| crystal | system | theory | remark | activation energy from the adsorbed reactant [eV] |
|---|---|---|---|---|
| reaction Ru(acac)2(CO)2* → Ru(CH3C(O)CHC(CH2)O)(acac)(CO)2* + H* on Ru(10-15) | acac: acetylacetonate | r2SCAN+rVV10//rev-vdW-DF2 | the same calculation in rev-vdW-DF2 missed its lab check; the barrier may be far too high, as the path may not begin at the reactant's lowest pose | 0.34 |